{"compound": "AgAlSiTe4", "space_group": "I-4", "method": "MACE-MPA-0 (machine-learned potential)", "bulk modulus [GPa]": 28}
{"compound": "tetragonal intermetallic BaAgSn", "space_group": "P4/nmm, #129", "method": "PBEsol+SOC", "bulk modulus [GPa]": 37}